Computed values

r2SCAN meta-GGA gives the (10-10) surface of Y2ZrIr3 [P63/mmc] (9.8 Å film) a ⟨d_NN⟩ of 2.741 angstrom, a geometric slab thickness excluding atomic radii of 8.306 angstrom and a minimum nearest-neighbour distance of 2.534 angstrom.
r2SCAN meta-GGA predicts that the (001) surface of Pb2CdTe3 [Immm] (19.9 Å film) has a ⟨d_NN⟩ of 3.082 angstrom, a geometric slab thickness excluding atomic radii of 17.66 angstrom and a minimum nearest-neighbour distance of 2.883 angstrom.
DFT (PBEsol) gives the (100) surface of Y2IrNi [P21/m] (5.2 Å film) a ⟨d_NN⟩ of 2.669 angstrom, a geometric slab thickness excluding atomic radii of 2.912 angstrom and a minimum nearest-neighbour distance of 2.468 angstrom.
r2SCAN meta-GGA gives Hf4AlC2Se(11-20) [P-6m2] (5.0 Å thick) a ⟨d_NN⟩ of 2.312 angstrom, a geometric slab thickness excluding atomic radii of 4.281 angstrom and a minimum nearest-neighbour distance of 2.147 angstrom.
r2SCAN meta-GGA gives MoMnAs(110) [F-43m] (5.9 Å thick) (remark: doubtful) a ⟨d_NN⟩ of 2.441 angstrom, a geometric slab thickness excluding atomic radii of 4.264 angstrom and a minimum nearest-neighbour distance of 2.391 angstrom.
r2SCAN meta-GGA gives Ta4Mo3(11-20) [R3m] (4.5 Å thick) a ⟨d_NN⟩ of 2.596 angstrom, a geometric slab thickness excluding atomic radii of 2.382 angstrom and a minimum nearest-neighbour distance of 2.486 angstrom.
r2SCAN meta-GGA predicts that the (110) surface of Hf3TaFe4 [P4/mmm] (6.5 Å film) has a ⟨d_NN⟩ of 2.642 angstrom, a geometric slab thickness excluding atomic radii of 4.603 angstrom and a minimum nearest-neighbour distance of 2.548 angstrom.
HSE06 hybrid DFT predicts that RaPo(001) [Fm-3m] (14.6 Å thick) has a ⟨d_NN⟩ of 3.641 angstrom, a geometric slab thickness excluding atomic radii of 11.11 angstrom and a minimum nearest-neighbour distance of 3.603 angstrom.
r2SCAN+D3(BJ) predicts that a sheet of PbMn2Br6 [C2/m] (1L) has a ⟨d_NN⟩ of 2.726 angstrom, a vertical distance between the top and bottom atoms of 3.327 angstrom, a unit-cell parameter a of 3.973 angstrom and a b-axis length of 21.30 angstrom.
HSE06 hybrid DFT predicts that FrKCl2(11-20) [R-3m] (11.7 Å thick) has a ⟨d_NN⟩ of 3.206 angstrom, a geometric slab thickness excluding atomic radii of 9.812 angstrom and a minimum nearest-neighbour distance of 3.042 angstrom.
HSE06 hybrid DFT predicts that NaMg2AlS4(100) [I-42m] (15.0 Å thick) has a ⟨d_NN⟩ of 2.352 angstrom, a geometric slab thickness excluding atomic radii of 14.63 angstrom and a minimum nearest-neighbour distance of 2.195 angstrom.
HSE06 hybrid DFT predicts that Ba2HfZrF12 [C222] (remark: doubtful: two programs disagree under PBEsol) has a ⟨d_NN⟩ of 2.145 angstrom.
DFT (PBEsol) gives Nb2CuCS2(11-20) [P3m1] (5.0 Å thick) a ⟨d_NN⟩ of 2.173 angstrom, a geometric slab thickness excluding atomic radii of 3.938 angstrom and a minimum nearest-neighbour distance of 2.111 angstrom.
r2SCAN meta-GGA predicts that TiRh2Si(100) [I4/mmm] (5.9 Å thick) has a ⟨d_NN⟩ of 2.498 angstrom, a geometric slab thickness excluding atomic radii of 4.191 angstrom and a minimum nearest-neighbour distance of 2.456 angstrom.
r2SCAN meta-GGA gives LaAu2ZnGa2(11-20) [P-3m1] (8.8 Å thick) a ⟨d_NN⟩ of 2.694 angstrom, a geometric slab thickness excluding atomic radii of 6.995 angstrom and a minimum nearest-neighbour distance of 2.542 angstrom.
HSE06 hybrid DFT gives InGa2As3(100) [C2] (12.3 Å thick) a ⟨d_NN⟩ of 2.479 angstrom, a geometric slab thickness excluding atomic radii of 10.72 angstrom and a minimum nearest-neighbour distance of 2.418 angstrom.
r2SCAN meta-GGA predicts that RhPt3(111) [Pm-3m] (4.5 Å thick) has a ⟨d_NN⟩ of 2.698 angstrom, a geometric slab thickness excluding atomic radii of 2.358 angstrom and a minimum nearest-neighbour distance of 2.698 angstrom.
DFT (PBEsol) predicts that a (010) film of FrLi2As (~14 Å thick, indexed on the ordered crystal's axes, outermost Li replaced by Na) has a ⟨d_NN⟩ of 2.842 angstrom, a vertical distance between the top and bottom atoms of 13.75 angstrom and a substituent–host NN distance in the slab of 2.808 angstrom.
r2SCAN meta-GGA predicts that TaMoAs2(10-10) [P-3m1] (11.5 Å thick) has a ⟨d_NN⟩ of 2.519 angstrom, a geometric slab thickness excluding atomic radii of 10.86 angstrom and a minimum nearest-neighbour distance of 2.418 angstrom.
r2SCAN meta-GGA gives WRhPt(110) [I4mm] (3.9 Å thick) a ⟨d_NN⟩ of 2.545 angstrom, a geometric slab thickness excluding atomic radii of 1.908 angstrom and a minimum nearest-neighbour distance of 2.507 angstrom.
r2SCAN meta-GGA predicts that TaW4(100) [I4/m] (10.7 Å thick) has a ⟨d_NN⟩ of 2.679 angstrom, a geometric slab thickness excluding atomic radii of 9.504 angstrom and a minimum nearest-neighbour distance of 2.583 angstrom.
DFT (PBEsol) gives a (110) film of Cs2TcBr6 (~11 Å thick, indexed on the ordered crystal's axes, outermost Br replaced by I) a ⟨d_NN⟩ of 2.775 angstrom, a vertical distance between the top and bottom atoms of 11.36 angstrom and a substituent–host NN distance in the slab of 2.663 angstrom.
r2SCAN meta-GGA gives the (100) surface of LaSnSe [I4/mmm] (4.2 Å film) a ⟨d_NN⟩ of 2.906 angstrom, a geometric slab thickness excluding atomic radii of 5.059 angstrom and a minimum nearest-neighbour distance of 2.879 angstrom.
r2SCAN meta-GGA predicts that TaNiB(001) [Cmcm] (7.6 Å thick) has a ⟨d_NN⟩ of 2.109 angstrom, a geometric slab thickness excluding atomic radii of 6.051 angstrom and a minimum nearest-neighbour distance of 1.766 angstrom.